We ran HSE06 on a Mn substitutional on Hf in monoclinic HfO2 (charge -2, spin 5/2, about C1 symmetry, nucleus: O with 2 Hf at 1.96 to 2.05 Å and 1 Mn at 2.09 Å, 2.09 Å from the atom with the most spin) and found that its ¹⁷O HFC principal value A_ii (lowest in magnitude) is -6.66 MHz, its intermediate-magnitude principal value of the ¹⁷O hyperfine tensor is -6.78 MHz, its oxygen-17 hyperfine interaction tensor eigenvalue farthest from zero is -10.5 MHz and its core-polarization contribution to the ¹⁷O isotropic hyperfine coupling constant is 0.73 MHz.

We ran HSE06 on a Ge–Ge defect pair (Ge(Si)–Ge(Si)) in alpha-quartz SiO2 (charge -1, spin 1/2, about C1 symmetry, nucleus: O with 1 Si at 1.59 Å and 1 Ge at 1.79 Å, 1.79 Å from the atom with the most spin) (remark: this charge is never the stable one) and found that its ¹⁷O HFC principal value A_ii (lowest in magnitude) is -27.5 MHz, its intermediate-magnitude principal value of the ¹⁷O hyperfine tensor is -27.8 MHz, its oxygen-17 hyperfine interaction tensor eigenvalue farthest from zero is -40.0 MHz and its core-polarization contribution to the ¹⁷O isotropic hyperfine coupling constant is 2.40 MHz.